formula  symmetry  case  theory  remark  migration energy in the (001) plane [eV]  upper bound on the migration barrier for three-dimensional diffusion [eV]  highest transition-state energy among the impurity hops, referenced to the ground-state impurity–vacancy complex [eV]
NbB2 (niobium diboride)  P6/mmm  vacancy-mediated migration of In, on Nb's site, paired with a vacancy of Nb  PBEsol on r²SCAN geometries  not checked against measurements; activation energies built on it missed their lab check  5.88  8.52  0.93